{"compound": "CdMgO2", "space_group": "R-3m", "method": "Boltzmann equation in r²SCAN", "relative coherence contribution to the lattice thermal conductivity at 300 K (BTE, r2SCAN) [%]": 3.80, "lattice thermal conductivity anisotropy ratio κ_max/κ_min at 300 K (BTE, r2SCAN)": 1.12, "r2SCAN BTE phonon thermal conductivity κph in the direction of poorest heat conduction at 300 K [W m-1 K-1]": 8.10, "mean phonon Γ/ω at 300 K (r2SCAN BTE) [%]": 2.55, "avg. lattice thermal conductivity (LTC) at 300 K with the r2SCAN meta-GGA [W m-1 K-1]": 8.7}
{"compound": "LiZnPS4", "space_group": "I-4", "method": "Boltzmann equation in r²SCAN+rVV10", "relative coherence contribution to the lattice thermal conductivity at 300 K (BTE, r2SCAN) [%]": 2.00, "lattice thermal conductivity anisotropy ratio κ_max/κ_min at 300 K (BTE, r2SCAN)": 1.31, "r2SCAN BTE phonon thermal conductivity κph in the direction of poorest heat conduction at 300 K [W m-1 K-1]": 4.38, "mean phonon Γ/ω at 300 K (r2SCAN BTE) [%]": 1.80, "average κL at 300 K (BTE, r2SCAN) [W m-1 K-1]": 4.83}
{"compound": "silicon monotelluride", "space_group": "Cmc21", "method": "Boltzmann equation in r²SCAN+D4", "relative coherence contribution to the lattice thermal conductivity at 300 K (BTE, r2SCAN) [%]": 0.26, "average lattice thermal conductivity at 300 K (r2SCAN+rVV10) [W m-1 K-1]": 9.5, "mean phonon Γ/ω at 300 K (r2SCAN BTE) [%]": 0.81, "r2SCAN BTE phonon thermal conductivity κph in the direction of poorest heat conduction at 300 K [W m-1 K-1]": 1.21, "lattice thermal conductivity anisotropy ratio κ_max/κ_min at 300 K (BTE, r2SCAN)": 11.88}
{"compound": "CdBi4Te7", "space_group": "P-3m1", "method": "Boltzmann equation in r²SCAN+rVV10", "relative coherence contribution to the lattice thermal conductivity at 300 K (BTE, r2SCAN) [%]": 15.14, "mean phonon Γ/ω at 300 K (r2SCAN BTE) [%]": 3.26, "average κL at 300 K (BTE, r2SCAN) [W m-1 K-1]": 1.11}